Pt₄SSe₄Te₃ [Pm] was studied in DFT-LDA (remark: doubtful: it includes the strain energy of another functional's geometry), where its E_f equals -0.35 eV atom⁻¹.

Within DFT (PBEsol), LaYAl₂O₆ [R32] (remark: doubtful: it includes the strain energy of another functional's geometry) is found to have an E_f of -3.48 eV atom⁻¹.

Within DFT (PBE), Pb₂SrIrO₆ [Fm3̄m] (remark: doubtful: it includes the strain energy of another functional's geometry) is found to have an E_f of -1.18 eV atom⁻¹.

Within DFT (r2SCAN), Ca2ZrSnO6 [Fm-3m] is found to have an E_f of -2.93 eV atom⁻¹.

rock-salt GeC [Fm3̄m] (+3% (001) biaxial strain) was studied in DFT (r2SCAN), where its computed energy gap equals 0.00 eV.

Ga₂AlP₃ [Cmc2₁] was studied in PET-OMat-S (machine-learned potential), where its V/N equals 20.9 A^3/atom.

Within rigid-ion Morse (force field), Zr2TiSiO8 [I-4m2] (-1% biaxial strain in the (001) plane) is found to have an E(ε) − E(0) of 3.772 meV per atom and a mean biaxial stress (tension positive) of -5.281 GPa.

Within MACE-MPA-0 (machine-learned potential), Ba₂TaOsO₆ [P4/mmm] is found to have a V/N of 13.9 A^3/atom.

Within DFT (r2SCAN), Gd₂O₃ [P6/mmm] is found to have a total magnetic moment per atom of 2.80 μB per atom.

Within DFT (PBE), BaSrZrNbO₆ [P4mm] (+2.4% (100) biaxial strain) is found to have a V/N of 14.8 A^3/atom.

Within DFT (PBE), Pt₂SSe₃ [P3̄m1] (P3̄m1-type order, 12% pairs of dissimilar atoms) (remark: doubtful: it includes the strain energy of another functional's geometry) is found to have an E_f of -0.34 eV atom⁻¹.

AlCu [P4/mmm] ((001) in-plane biaxial strain of +2.25%, no out-of-plane cell relaxation) was studied in vdW-DF-cx, where its average DOS within approximately ±0.2 eV of the Fermi level equals 0.328 states/eV per atom, its mean Fermi velocity ⟨v_F⟩ equals 9.698 10⁵ m/s and its mean biaxial stress (tension positive) equals 5.219 GPa.